DFT-HSE06 gives Ba3In2As3P (C2) a calculated E_g of 1.49 eV.

AM05 predicts that KAgMgS2 (P2/c, monoclinic) has a calculated E_g of 2.46 eV.

GFN1-xTB (tight binding) gives B2NP (Pmn2_1, orthorhombic) (ε = -2.25% along [010], all other strain components zero) a calculated E_g of 2.12 eV.

DFT-HSE06 gives Hf2NbGe (P4/mmm, tetragonal) a calculated E_g of 0.00 eV.

DFT-HSE06 gives ordered Sn1.5Ge1.5C2 (R3m, rhombohedral) a calculated E_g of 0.00 eV.

DFT-HSE06 gives GaAl4P2As3 (I-4m2, tetragonal) (+0.75% uniaxial strain parallel to [110]) a calculated E_g of 2.12 eV.

r²SCAN+D3(BJ) predicts that beryllium telluride (P-3m1, trigonal) has a calculated E_g of 2.25 eV. Experiment gives BeTe (zinc blende, F-43m) a band gap of 2.8 eV (300 K, indirect, optical reflection).

DFT (LDA) gives CsMg4SbBi2 (P4/mmm) a calculated E_g of 0.68 eV.

rMS-RPBEl predicts that SrW2O6 (C2/m) (-1.5% biaxial strain in the (001) plane) has a calculated E_g of 1.44 eV.

DFT (LDA) predicts that RuPdGa2 (P4/mmm, tetragonal) has a calculated E_g of 0.00 eV.

DFT-PBEsol predicts that SnZnSeTe (Pm, monoclinic) has a calculated E_g of 0.00 eV.

B1WC predicts that InAl3N4 (Amm2) (-2.4% uniaxial strain along [100], other dimensions held) has a calculated E_g of 3.09 eV.